HSE06+SOC gives the cadmium zinc oxide Cd₄ZnO₅ [R3m] a undoped conductivity over relaxation time (600 K) of 0.00022 ×10¹⁸ per Ω m s and a undoped conductivity over relaxation time (900 K) of 0.012 ×10¹⁸ per Ω m s.

r2SCAN+U predicts that the iron protactinium osmium oxide FePaOsO₆ [C2/c] has a field gradient Vzz (Os) of 3.53 ×10²¹ V/m², a field gradient's asymmetry (Os) of 0.40, a quadrupole coupling size (Os) of 73.4 MHz and a highest NQR line (Os) of 37.7 MHz.

DFT (r2SCAN) gives the 197Au Mössbauer parameters of barium gold silicide Ba₃Au₂Si₄ [C2/m] a quadrupole splitting (Au) of 4.13 mm/s, a field gradient Vzz (Au) of 38.6 ×10²¹ V/m² and a field gradient's asymmetry (Au) of 0.23.

DFT (r2SCAN) predicts that the lanthanum platinum silicide La₃PtSi₃ [C2/m] has a field gradient Vzz (Pt) of 44.1 ×10²¹ V/m² and a field gradient's asymmetry (Pt) of 0.23.